Simulation summary

HfTi<sub>3</sub>O<sub>8</sub> [No. 13], P2/c ordered phase, 25% dissimilar pairs / GFN1-xTB (tight binding) / theoretical energy gap: 1.90 eV